First-principles data

According to r2SCAN+rVV10, a shorted capacitor of polar (Pca21) ZrO2 (001) between Ti-ended TiN(111) electrodes (8 cation planes thick, rock-salt TiN strained to fit the film, abrupt single-domain model, polarization counted from cubic fluorite, with 1 O added for each outermost cation at its top interface, polarized toward the top interface, planes counted from the interface that the polarization points away from) (remark: not checked against measurements) has an out-of-plane polar cation–anion displacement in cation layer 2 of 0.28 Å, an out-of-plane polar cation–anion displacement in cation layer 3 of 0.30 Å, an out-of-plane polar cation–anion displacement in cation layer 4 of 0.30 Å, an out-of-plane polar cation–anion displacement in cation layer 5 of 0.31 Å, an out-of-plane polar cation–anion displacement in cation layer 6 of 0.31 Å and an out-of-plane polar cation–anion displacement in cation layer 7 of 0.30 Å.

At the r2SCAN+rVV10 level, a shorted capacitor of polar (Pca21) Hf0.5Zr0.5O2 (001) on Ti-ended TiN(111) and under Nb-ended NbN(111) (8 cation planes thick, ordered alloy, rock-salt TiN and rock-salt NbN strained to fit the film, abrupt single-domain model, polarization counted from cubic fluorite, polarized away from the top interface, planes counted from the interface that the polarization points away from) (remark: not checked against measurements; an electrode reconstructed; the film became distorted at an interface) shows an out-of-plane polar cation–anion displacement in cation layer 2 of 0.24 Å, an out-of-plane polar cation–anion displacement in cation layer 3 of 0.26 Å, an out-of-plane polar cation–anion displacement in cation layer 4 of 0.26 Å, an out-of-plane polar cation–anion displacement in cation layer 5 of 0.26 Å, an out-of-plane polar cation–anion displacement in cation layer 6 of 0.26 Å and an out-of-plane polar cation–anion displacement in cation layer 7 of 0.18 Å.

According to r2SCAN+rVV10, a polar orthorhombic Hf0.5Zr0.5O2(001) thin film (space group Pca2_1) with nickel (001) top and bottom electrodes shorted together (fcc nickel strained onto a cation-ordered film of 4 cation planes, sharp-interface monodomain model, polarization relative to the cubic CaF₂-type structure, first plane at the tail of the polarization vector) (remark: not checked against measurements) has an out-of-plane polar cation–anion displacement in cation layer 2 of 0.33 Å and an out-of-plane polar cation–anion displacement in cation layer 3 of 0.36 Å.

At the r2SCAN+rVV10 level, a shorted metal-ferroelectric-metal structure of Pca2_1 Hf0.5Zr0.5O2(001) with V(110) as top and bottom electrodes (8 cation planes thick, ordered alloy, bcc V strained to fit the film, abrupt single-domain model, polarization counted from cubic fluorite, polarized from bottom to top, with one O moved from the film's outermost layer into the electrode at the bottom interface, one per 79 Å², neutral cell, planes counted from the interface that the polarization points away from) (remark: not checked against measurements) shows an out-of-plane polar cation–anion displacement in cation layer 2 of 0.27 Å, an out-of-plane polar cation–anion displacement in cation layer 3 of 0.27 Å, an out-of-plane polar cation–anion displacement in cation layer 4 of 0.27 Å, an out-of-plane polar cation–anion displacement in cation layer 5 of 0.27 Å, an out-of-plane polar cation–anion displacement in cation layer 6 of 0.27 Å and an out-of-plane polar cation–anion displacement in cation layer 7 of 0.27 Å.

According to r2SCAN+rVV10, a shorted capacitor of polar (Pca21) ZrO2 (001) between Mo(110) electrodes (8 cation planes thick, bcc Mo strained to fit the film, abrupt single-domain model, polarization counted from cubic fluorite, with 1/2 H added for each outermost cation at its top interface, polarized away from the top interface, planes counted from the interface that the polarization points away from) (remark: not checked against measurements) has an out-of-plane polar cation–anion displacement in cation layer 2 of 0.26 Å, an out-of-plane polar cation–anion displacement in cation layer 3 of 0.28 Å, an out-of-plane polar cation–anion displacement in cation layer 4 of 0.28 Å, an out-of-plane polar cation–anion displacement in cation layer 5 of 0.28 Å, an out-of-plane polar cation–anion displacement in cation layer 6 of 0.28 Å and an out-of-plane polar cation–anion displacement in cation layer 7 of 0.28 Å.

According to r2SCAN+rVV10, a ferroelectric o-phase (Pca21) Hf0.5Zr0.5O2 (001) layer between two grounded Ta-terminated TaN (111) contacts (8 cation planes thick, ordered alloy, rock-salt TaN strained to fit the film, abrupt single-domain model, polarization counted from cubic fluorite, with 1/2 H added for each outermost cation at its top interface, polarized toward the top interface, planes counted from the interface that the polarization points away from) (remark: not checked against measurements; an electrode reconstructed) has an out-of-plane polar cation–anion displacement in cation layer 2 of 0.27 Å, an out-of-plane polar cation–anion displacement in cation layer 3 of 0.28 Å, an out-of-plane polar cation–anion displacement in cation layer 4 of 0.28 Å, an out-of-plane polar cation–anion displacement in cation layer 5 of 0.29 Å, an out-of-plane polar cation–anion displacement in cation layer 6 of 0.29 Å and an out-of-plane polar cation–anion displacement in cation layer 7 of 0.29 Å.